Calculated properties

## tetragonal Li2Mn5As4 (I-42m, No. 121)
DFT-HSE06 results
calculated band gap: 1.18 eV

## trigonal Ni2TiS3 (P-3m1, No. 164)
r2SCAN+rVV10 results
remark: the magnetic order is undecided
net magnetic moment: 0.00 μB per atom